Calculated properties

With r²SCAN, we obtain for HgLi2O4Si (space group I-42m) a formation energy of -2.13 eV per atom.
With HSE06, we obtain for zinc-blende GaAs (space group F-43m) a formation energy of -0.45 eV per atom. In experiments on it, the formation enthalpy is -71 kJ/mol (298 K).
Calculations on AlNaS4Si (space group I-4) with r²SCAN yield a formation energy of -1.14 eV per atom.
With r²SCAN+rVV10, we obtain for Rb2ScGaF6 (space group Fm-3m) a formation energy of -3.27 eV per atom.
Calculations on CaAc2Te3 (calcium actinium telluride) (space group Immm) with r²SCAN+rVV10 yield a formation energy of -1.79 eV per atom.
Calculations on F8La2O4Sr5 (space group P-1) (NM calculation) with r²SCAN+rVV10 yield a formation energy of -3.92 eV per atom.
Calculations on PbGe4Se5 (space group R3m) with r²SCAN+rVV10 yield a formation energy of -0.26 eV per atom.
Calculations on YB3O6 (space group Pca21) with r²SCAN+rVV10 yield a formation energy of -3.00 eV per atom.
Calculations on the Zn-Al compound ZnAl2 (space group Immm) with r²SCAN yield a formation energy of 0.05 eV per atom.
Calculations on La2AgPaO6 (lanthanum silver protactinium oxide) (space group P6_3/mmc) with r²SCAN yield a formation energy of -3.34 eV per atom.
Calculations on K2PdBr6 (potassium palladium bromide) (space group Fm-3m) with rev-vdW-DF2 yield a formation energy of -0.99 eV per atom.
Calculations on KSbO2 (space group C2/c) with HSE06 yield a formation energy of -1.50 eV per atom.
With r²SCAN, we obtain for BeCO3 (space group C2221) a formation energy of -1.95 eV per atom. In the lab, BeCO3 (phase not stated) shows a formation enthalpy of -1025.1 kJ/mol (298.15 K).
With r²SCAN, we obtain for RbMnTe2 (rubidium manganese telluride) (space group I-4m2) a formation energy of -0.75 eV per atom.
Calculations on CaCl2 (calcium chloride) (space group P4_2/mnm) with r²SCAN+rVV10 yield a formation energy of -2.79 eV per atom. Measurements on CaCl2 (hydrophilite, Pnnm) find a formation enthalpy of -795.8 kJ/mol (298.15 K).
Calculations on LiMg2Zn2P3 (lithium magnesium zinc phosphide) (space group Cm) with r²SCAN yield a formation energy of -0.59 eV per atom.
Calculations on AlPS4 (space group P-42c) with r²SCAN yield a formation energy of -0.70 eV per atom.
With r²SCAN, we obtain for Rb5LiMoO6 (rubidium lithium molybdenum oxide) (space group P-42m) a formation energy of -1.74 eV per atom.
Calculations on Sr2BiAlO6 (strontium bismuth aluminum oxide) (space group Fm-3m) with r²SCAN yield a formation energy of -2.47 eV per atom.
Calculations on RbYSnF6 (space group P21/m) with r²SCAN yield a formation energy of -3.43 eV per atom.
With r²SCAN, we obtain for the Li-Mg-Pt compound LiMgPt2 (space group Imm2) a formation energy of -0.62 eV per atom.
Calculations on Ge2BrCl3 (space group Pc) with optB86b-vdW yield a formation energy of -0.84 eV per atom.
Calculations on Pb(N3)Br (space group Pnma) with r²SCAN yield a formation energy of -0.03 eV per atom.
With PBE, we obtain for NaCuAs (sodium copper arsenide) (space group P6_3/mmc) a formation energy of -0.21 eV per atom.